CsSc16Te20 (P-6m2) was studied in r²SCAN+rVV10, where its volume equals 31.5 Å³/atom. RbMo2O4 (P21/m) was studied in r²SCAN, where its volume equals 14.2 Å³/atom.